{"compound": "monoclinic Ir2Ca2Ge2B", "space_group": "C2/m, #12", "method": "DFT-r2SCAN", "absolute value of eQV_zz/h at the germanium nucleus [MHz]": 45.9, "highest-frequency Ge NQR line [MHz]": 7.31, "zz component of the B electric-field-gradient tensor in its principal axis system [×10²¹ V/m²]": -2.63, "B quadrupolar asymmetry parameter ηQ": 0.26, "absolute value of eQV_zz/h at the boron nucleus [MHz]": 2.58, "highest-frequency B NQR line [MHz]": 1.30}
{"compound": "orthorhombic TiNiAs (titanium nickel arsenide)", "space_group": "Pnma, #62", "method": "DFT-r2SCAN", "absolute value of eQV_zz/h at the nickel nucleus [MHz]": 7.86, "highest-frequency Ni NQR line [MHz]": 3.95, "zz component of the As electric-field-gradient tensor in its principal axis system [×10²¹ V/m²]": 5.98, "As quadrupolar asymmetry parameter ηQ": 0.28, "absolute value of eQV_zz/h at the arsenic nucleus [MHz]": 44.9, "highest-frequency As NQR line [MHz]": 22.8}
{"compound": "monoclinic CaAuScTe3 (calcium gold scandium telluride)", "space_group": "P2_1/m, #11", "method": "r²SCAN+rVV10", "absolute value of eQV_zz/h at the scandium nucleus [MHz]": 5.01, "highest-frequency Sc NQR line [MHz]": 0.968}
{"compound": "trigonal SrCeInCl6 (strontium cerium indium chloride)", "space_group": "P-31c, #163", "method": "r²SCAN+U", "absolute value of eQV_zz/h at the indium nucleus [MHz]": 14.1, "highest-frequency In NQR line [MHz]": 2.35, "zz component of the Cl electric-field-gradient tensor in its principal axis system [×10²¹ V/m²]": -3.30, "Cl quadrupolar asymmetry parameter ηQ": 0.55, "absolute value of eQV_zz/h at the chlorine nucleus [MHz]": 6.52, "highest-frequency Cl NQR line [MHz]": 3.42}
{"compound": "CaMnIn4S8", "space_group": "R3m", "method": "DFT-r2SCAN", "absolute value of eQV_zz/h at the manganese nucleus [MHz]": 1.12, "highest-frequency Mn NQR line [MHz]": 0.334}
{"compound": "TiVPt2", "space_group": "P4/mmm", "method": "DFT-r2SCAN", "absolute value of eQV_zz/h at the vanadium nucleus [MHz]": 2.48, "highest-frequency V NQR line [MHz]": 0.531}
{"compound": "hexagonal Cu2Ba2SbAs", "space_group": "P-6m2, #187", "method": "r²SCAN+rVV10", "absolute value of eQV_zz/h at the antimony nucleus [MHz]": 72.7, "highest-frequency Sb NQR line [MHz]": 21.8, "zz component of the As electric-field-gradient tensor in its principal axis system [×10²¹ V/m²]": -10.4, "As quadrupolar asymmetry parameter ηQ": 0.00, "absolute value of eQV_zz/h at the arsenic nucleus [MHz]": 78.0, "highest-frequency As NQR line [MHz]": 39.0}
{"compound": "La8GaAl2", "space_group": "C2/m", "method": "DFT-r2SCAN", "absolute value of eQV_zz/h at the aluminum nucleus [MHz]": 4.71, "highest-frequency Al NQR line [MHz]": 1.36}
{"compound": "tetragonal CaInSe2 (calcium indium selenide)", "space_group": "P4/mmm, #123", "method": "r²SCAN+rVV10", "absolute value of eQV_zz/h at the indium nucleus [MHz]": 21.4, "highest-frequency In NQR line [MHz]": 3.56}
{"compound": "TiNi2Pd6", "space_group": "C2/m", "method": "DFT-r2SCAN", "absolute value of eQV_zz/h at the nickel nucleus [MHz]": 7.19, "highest-frequency Ni NQR line [MHz]": 3.60}
{"compound": "hexagonal Sr3Ba3As2P4", "space_group": "P-62m, #189", "method": "r²SCAN+rVV10", "absolute value of eQV_zz/h at the strontium nucleus [MHz]": 17.0, "highest-frequency Sr NQR line [MHz]": 2.82, "zz component of the As electric-field-gradient tensor in its principal axis system [×10²¹ V/m²]": 26.2, "As quadrupolar asymmetry parameter ηQ": 0.00, "absolute value of eQV_zz/h at the arsenic nucleus [MHz]": 197, "highest-frequency As NQR line [MHz]": 98.5}
{"compound": "tetragonal MnNi5Sb (manganese nickel antimonide)", "space_group": "P4/mmm, #123", "method": "DFT-r2SCAN", "absolute value of eQV_zz/h at the antimony nucleus [MHz]": 119, "highest-frequency Sb NQR line [MHz]": 35.7}
{"compound": "hexagonal LaMnO3 (lanthanum manganese oxide)", "space_group": "P6_3/mmc, #194", "method": "r²SCAN+U", "absolute value of eQV_zz/h at the manganese nucleus [MHz]": 57.5, "highest-frequency Mn NQR line [MHz]": 17.2}
{"compound": "Y4Ni2InSn4", "space_group": "C2/m", "method": "DFT-r2SCAN", "absolute value of eQV_zz/h at the indium nucleus [MHz]": 156, "highest-frequency In NQR line [MHz]": 25.7}
{"compound": "monoclinic Co2La2Si2C", "space_group": "C2/m, #12", "method": "DFT-r2SCAN", "absolute value of eQV_zz/h at the cobalt nucleus [MHz]": 35.3, "highest-frequency Co NQR line [MHz]": 7.09, "zz component of the Si electric-field-gradient tensor in its principal axis system [×10²¹ V/m²]": 3.66, "Si quadrupolar asymmetry parameter ηQ": 0.23, "zz component of the C electric-field-gradient tensor in its principal axis system [×10²¹ V/m²]": -2.87, "C quadrupolar asymmetry parameter ηQ": 0.05}
{"compound": "trigonal CoMgIO6", "space_group": "P312, #149", "method": "DFT-r2SCAN", "absolute value of eQV_zz/h at the cobalt nucleus [MHz]": 8.44, "highest-frequency Co NQR line [MHz]": 1.81, "zz component of the I electric-field-gradient tensor in its principal axis system [×10²¹ V/m²]": 4.00, "I quadrupolar asymmetry parameter ηQ": 0.00, "absolute value of eQV_zz/h at the iodine nucleus [MHz]": 66.5, "highest-frequency I NQR line [MHz]": 19.9}
{"compound": "orthorhombic Na3Br2Cl", "space_group": "Immm, #71", "method": "r²SCAN+rVV10", "absolute value of eQV_zz/h at the chlorine nucleus [MHz]": 1.29, "highest-frequency Cl NQR line [MHz]": 0.695}
{"compound": "monoclinic CrNb2O6 (chromium niobium oxide)", "space_group": "C2/m, #12", "method": "r²SCAN+U", "absolute value of eQV_zz/h at the niobium nucleus [MHz]": 55.4, "highest-frequency Nb NQR line [MHz]": 9.01}
{"compound": "monoclinic RbNaPuS3 (rubidium sodium plutonium sulfide)", "space_group": "P2_1/m, #11", "method": "r²SCAN+rVV10", "absolute value of eQV_zz/h at the sodium nucleus [MHz]": 2.05, "highest-frequency Na NQR line [MHz]": 1.04}
{"compound": "Nb2Co2AlSb", "space_group": "I-42d", "method": "DFT-r2SCAN", "absolute value of eQV_zz/h at the cobalt nucleus [MHz]": 32.9, "highest-frequency Co NQR line [MHz]": 6.38, "zz component of the Al electric-field-gradient tensor in its principal axis system [×10²¹ V/m²]": -0.44, "Al quadrupolar asymmetry parameter ηQ": 0.00, "absolute value of eQV_zz/h at the aluminum nucleus [MHz]": 1.54, "highest-frequency Al NQR line [MHz]": 0.463}
{"compound": "orthorhombic RbMgAuSe2 (rubidium magnesium gold selenide)", "space_group": "Cmme, #67", "method": "r²SCAN+rVV10", "absolute value of eQV_zz/h at the magnesium nucleus [MHz]": 6.40, "highest-frequency Mg NQR line [MHz]": 1.91, "zz component of the Se electric-field-gradient tensor in its principal axis system [×10²¹ V/m²]": 17.7, "Se quadrupolar asymmetry parameter ηQ": 0.32}
{"compound": "Ba2IBrF2", "space_group": "P4mm", "method": "r²SCAN+rVV10", "absolute value of eQV_zz/h at the bromine nucleus [MHz]": 20.7, "highest-frequency Br NQR line [MHz]": 10.3, "zz component of the F electric-field-gradient tensor in its principal axis system [×10²¹ V/m²]": -0.59, "F quadrupolar asymmetry parameter ηQ": 0.83}
{"compound": "orthorhombic Mg2GaO5B", "space_group": "Pbam, #55", "method": "DFT-r2SCAN", "absolute value of eQV_zz/h at the boron nucleus [MHz]": 2.69, "highest-frequency B NQR line [MHz]": 1.35}
{"compound": "Hf2CrCo3", "space_group": "R-3m", "method": "DFT-r2SCAN", "absolute value of eQV_zz/h at the chromium nucleus [MHz]": 9.88, "highest-frequency Cr NQR line [MHz]": 4.94, "zz component of the Co electric-field-gradient tensor in its principal axis system [×10²¹ V/m²]": -5.97, "Co quadrupolar asymmetry parameter ηQ": 0.07, "absolute value of eQV_zz/h at the cobalt nucleus [MHz]": 60.6, "highest-frequency Co NQR line [MHz]": 13.0}